Calculated properties

With r2SCAN+rVV10, we obtain for Ti_{Zr} in Zr2Al3 in Fdd2, no. 43 (1 in every 12 substituted) (remark: doubtful: it includes the strain energy of another functional's geometry) a substitution energy of 0.59 eV.

With GGA-PBEsol, we obtain for Hf_{Zr} in cubic Laves phase ZrCo2 (1 in every 8 substituted) a density of states N(E) averaged over approximately E_F ± 0.4 eV of 1.270 states/eV per atom.

Calculations on the MgPtCuIn (110) surface in F-43m, no. 216 (6.7 Å thick) with HSE yield a WF of 4.29 eV.

With GGA-PBEsol, we obtain for CaCo2Si2N in I4/mmm, no. 139 a softest optical mode frequency at q = 0 (negative if unstable) of 143.3 1/cm.

Calculations on neutral V_{Sb} in CsKAgSb in P2_1/m, no. 11 (periodic cell with 32 atoms) with GGA-PBEsol (remark: doubtful) yield a total spin magnetic moment of the cell of 0.250 Bohr magnetons and a maximum site-projected spin moment of 0.012 Bohr magnetons.

With GGA-PBEsol, we obtain for neutral V_{Al} in Y2Fe3Al in P6_3/mmc, no. 194 (relative to the pure elements, supercell of 36 atoms) a formation energy E_f of 2.97 eV.

Calculations on the La2YCu3O6 (110) surface in C2/m, no. 12 (10.8 Å thick) with DFT-LDA yield an EA of 1.90 eV.

With PBEsol+DMFT, we obtain for Cr_{Sn} in MnCo2Sn in Fm-3m, no. 225 (1 in every 8 substituted) a maximum long-time d-shell magnetic moment in the paramagnetic phase of 3.620 Bohr magnetons and an instantaneous d-shell moment (maximum over sites) of 3.753 Bohr magnetons.

Calculations on NbRuRhAl in P4mm, no. 99 with PET-OMat-S (machine-learned potential) (remark: without LO-TO splitting) yield a highest phonon wavenumber at q = 0 (without LO–TO splitting) of 341 1/cm.

Calculations on Se_{Pt} in PtTe in R-3m, no. 166 (1 in every 14 substituted) with HSE (remark: doubtful: it includes the strain energy of another functional's geometry) yield a substitution energy of 1.59 eV.

With rVV10, we obtain for neutral V_{Mn} in Mn2GeI6 in P-31m, no. 162 (periodic cell with 27 atoms) (remark: not the ground state) a total spin magnetic moment of the cell of 23 Bohr magnetons and a maximum site-projected spin moment of 4.403 Bohr magnetons.

Calculations on a neutral Cd vacancy (site 2 of 3) in Cd3Ga2GeO8 in Cm (28-atom cell) with r²SCAN yield a mean outward NN displacement Δr around the defect of -0.219 Å and a largest host-atom relaxation distance of 1.898 Å.

With HSE, we obtain for Bi_{Te} in MnZn3Te4 in P-42m, no. 111 (1 in every 16 substituted) a computed widest DOS gap near the Fermi level E_F of 1.363 eV, a computed highest occupied to lowest unoccupied eigenvalue gap of 0.000 eV, a total spin magnetic moment of the cell of 1 Bohr magnetons and a maximum site-projected spin moment of 4.424 Bohr magnetons.

Calculations on Zn_{Cd} in BaPt2Cd4 in P4_2/mnm, no. 136 (1 in every 16 substituted) with MACE-MPA-0 (machine-learned potential) yield a substitution energy of -0.03 eV.

With HSE, we obtain for Ti3Ag2 in I4/mmm, no. 139 a density of states N(E) averaged over approximately E_F ± 0.4 eV of 0.759 states/eV per atom.

Calculations on ordered Ge0.0625Si0.9375 in R3, no. 146 with GGA-PBEsol (remark: doubtful) yield a density of states N(E) averaged over approximately E_F ± 0.4 eV of 0.172 states/eV per atom.